α-alumina, Ag_i defect, M_tot = 2 μ_B at q = +3, M_tot = 1 μ_B at q = +2; DFT-HSE06 (remark: the same atoms are lower as another defect; such values missed their lab check); Franck–Condon energy EFC in final charge state +3, from the ground-state geometry of initial charge state +2: 1.13 eV; Huang–Rhys factor in charge state +3, starting from the geometry of charge state +2: 16; effective vibrational energy ħΩ of the charge +3 state along the +3/+2 configuration coordinate: 60 meV; Franck–Condon energy EFC in final charge state +2, from the ground-state geometry of initial charge state +3: 1.23 eV; Huang–Rhys factor in charge state +2, starting from the geometry of charge state +3: 17; effective vibrational energy ħΩ of the charge +2 state along the +3/+2 configuration coordinate: 62 meV
monoclinic hafnium oxide, V_O-V_O pair, 3-fold Hf-coordinated O site (mean distance 2.08 Å) and 3-fold Hf-coordinated O site (mean distance 2.08 Å), total magnetic moment 1 μB for q = +3 and 0 μB for q = +2; HISS (remark: the pair isn't bound at some charges; such values missed their lab check); Franck–Condon energy EFC in final charge state +3, from the ground-state geometry of initial charge state +2: 0.95 eV; Huang–Rhys factor in charge state +3, starting from the geometry of charge state +2: 32; effective vibrational energy ħΩ of the charge +3 state along the +3/+2 configuration coordinate: 23 meV; Franck–Condon energy EFC in final charge state +2, from the ground-state geometry of initial charge state +3: 1.11 eV; Huang–Rhys factor in charge state +2, starting from the geometry of charge state +3: 37; effective vibrational energy ħΩ of the charge +2 state along the +3/+2 configuration coordinate: 25 meV
α-quartz silica (space group #154), F_i-C_Si pair, M_tot = 0 μ_B at q = +1, M_tot = 1 μ_B at q = 0; DD-r2SCAN (remark: the same atoms are lower as another defect; a lower electronic state was found; it has rearranged away from the named sites; such values missed their lab check); Franck–Condon energy EFC in final charge state +1, from the ground-state geometry of initial charge state 0: 5.13 eV; Franck–Condon energy EFC in final charge state 0, from the ground-state geometry of initial charge state +1: 4.65 eV
4H-silicon carbide, Sc_Si-P_C pair, on the quasi-cubic site of C and the quasi-cubic site of Si, net spin 1 μB at charge +1 and 0 μB at charge 0; DFT-HSE06 (remark: such values missed their lab check); Franck–Condon energy EFC in final charge state +1, from the ground-state geometry of initial charge state 0: 0.32 eV; Huang–Rhys factor in charge state +1, starting from the geometry of charge state 0: 5.3; effective vibrational energy ħΩ of the charge +1 state along the +1/0 configuration coordinate: 51 meV; Franck–Condon energy EFC in final charge state 0, from the ground-state geometry of initial charge state +1: 0.41 eV; Huang–Rhys factor in charge state 0, starting from the geometry of charge state +1: 6.5; effective vibrational energy ħΩ of the charge 0 state along the +1/0 configuration coordinate: 56 meV
wurtzite aluminum nitride (space group #186), W_Al defect, M_tot = 2 μ_B at q = +1, M_tot = 3 μ_B at q = 0; DD-r2SCAN (remark: the spin is unsure; such values missed their lab check); Franck–Condon energy EFC in final charge state +1, from the ground-state geometry of initial charge state 0: 1.20 eV; Huang–Rhys factor in charge state +1, starting from the geometry of charge state 0: 41; effective vibrational energy ħΩ of the charge +1 state along the +1/0 configuration coordinate: 26 meV; Franck–Condon energy EFC in final charge state 0, from the ground-state geometry of initial charge state +1: 0.86 eV; Huang–Rhys factor in charge state 0, starting from the geometry of charge state +1: 31; effective vibrational energy ħΩ of the charge 0 state along the +1/0 configuration coordinate: 23 meV